Simulation summary

Q: What does DFT (r2SCAN) give for WGeSi in Cm, #8 (uniaxial [010] strain of +2%)?
A: The cell volume per atom is 14.4 Å³ per atom.